PBE predicts that H2MgMnO4 (No. 12) has a mean atomic volume of 9.0 Å³/atom. r2SCAN predicts that Sc4(SO3)(SO4)5 (P1) has a mean atomic volume of 14.8 Å³/atom. r²SCAN+U predicts that strontium iron aluminum oxide (Sr2FeAlO6) (No. 225) has a mean atomic volume of 10.8 Å³/atom. r²SCAN+rVV10 predicts that barium manganese selenide (Ba3MnSe5) (No. 140) has a mean atomic volume of 29.9 Å³/atom. r2SCAN predicts that rhodium gallium silicide (Rh6Ga3Si) (No. 31) has a mean atomic volume of 13.5 Å³/atom. PBE gives GdRhS2 (P4/mmm) a mean atomic volume of 19.4 Å³/atom. PBE predicts that calcium nickel boride (CaNi4B4) (No. 137) has a mean atomic volume of 10.0 Å³/atom. HSEsol predicts that francium thallium scandium chloride (Fr2TlScCl6) (No. 4) has a mean atomic volume of 34.7 Å³/atom.